1. In4B2Sb3As3 [P-4m2]: DFT (PBEsol) V/N 25.4 A^3/atom
2. monoclinic BaHg2BiSb [P21/m, #11]: r2SCAN meta-GGA V/N 32.4 A^3/atom
3. cubic HfMnPtRh [F-43m, #216]: WC density of electronic states g(E) within roughly 0.2 eV on either side of the Fermi level 0.784 states/eV per atom, mean magnitude of the group velocity on the Fermi surface 4.598 10⁵ m/s, spin polarization around the Fermi energy -17.34 %, largest local spin magnetic moment μ_spin 3.905 Bohr magnetons
4. tetragonal MgCdPbHgSe4 [I-4, #82], under 6 GPa: HSE06 hybrid DFT calculated smallest direct gap 2.457 eV
5. orthorhombic Nb8Sn3AuC4 [Imm2, #44]: PET-OMAD-S (machine-learned potential) V/N 15.3 A^3/atom
6. cubic SrCu [Pm-3m, #221]: r2SCAN meta-GGA B_0 32 GPa
7. rhombohedral NiAl (nickel monoaluminide) [R-3m, #166]: DFT (PBEsol) density of electronic states g(E) within roughly 0.2 eV on either side of the Fermi level 0.395 states/eV per atom, mean magnitude of the group velocity on the Fermi surface 6.369 10⁵ m/s, relative energy E_rel vs. the CsCl-type polymorph 261.6 meV per atom
8. monoclinic TiSi3O8 [P2/m, #10], biaxially strained by +0.5% in the (001) plane: DFT-LDA calculated band-gap energy 1.07 eV
9. trigonal BAl5N5Sb [P3m1, #156]: HSE06 hybrid DFT density of electronic states g(E) within roughly 0.4 eV on either side of the Fermi level 0.085 states/eV per atom
10. hexagonal Y3AuIn5 [P-62m, #189]: HSE06 hybrid DFT (remark: without LO-TO splitting) highest phonon wavenumber at q = 0 (without LO–TO splitting) 166 cm^-1
11. tetragonal CuSnBi2 [I-42d, #122]: r2SCAN meta-GGA V/N 32.5 A^3/atom
12. orthorhombic Al3Ga4N4P3 [Imm2, #44], uniaxial ε_[010] = +4.5%, ε_⊥ = 0: rev-vdW-DF2 density of electronic states g(E) within roughly 0.4 eV on either side of the Fermi level 0.048 states/eV per atom, strain energy E_s 19.94 meV per atom, uniaxial stress σ (positive in tension) 9.229 GPa
13. rhombohedral Hf2NbMo3 [R-3m, #166], biaxially strained by -1% in the (0001) plane: HSE06 hybrid DFT V/N 18.0 A^3/atom
14. ReSeTe [P-1]: mTASK harmonic average of the effective mass of holes over crystal directions 0.651 m0
15. Y2Mn3FeSi4 [P-4m2]: PBEsol+DMFT largest long-lived d-shell local moment in the paramagnetic state 2.010 Bohr magnetons, largest instantaneous d-shell magnetic moment 2.593 Bohr magnetons
16. triclinic InScBrI3 [P1, #1]: r2SCAN0+SOC calculated smallest direct gap 3.855 eV
17. NiGe4 [P3121]: r2SCAN meta-GGA V/N 16.7 A^3/atom
18. orthorhombic C3H7NO2Te [P212121, #19]: HSE12s m_e* 2.75 m0
19. trigonal Al2Ga2SSe5 [P-3m1, #164]: DFT-LDA calculated band-gap energy 0.00 eV
20. Li2MgSiS2Te2 [C2]: DFT-LDA (remark: doubtful: it includes the strain energy of another functional's geometry) E_form -0.91 eV atom⁻¹
21. TaW2Co [Fm-3m]: DFT (PBEsol) (remark: not the ground state) volumetric mass density 16.95 g/cm³, nearest-neighbor distance averaged over all atoms 2.684 Å, lattice parameter a 6.198 Å, avg. NN distance at the Co site (8 neighbors) 2.684 Å
22. YIrAgAl5 [C2/m], -1% uniaxial strain along [010]: DFT (PBEsol) calculated band-gap energy 0.00 eV
23. tetragonal Ti2NbAl [P4/mmm, #123]: mBEEF E_form -0.24 eV atom⁻¹
24. monoclinic PbHfSiO5 [C2/c, #15], biaxially strained by +1.5% in the (100) plane: HSE06 hybrid DFT calculated band-gap energy 4.71 eV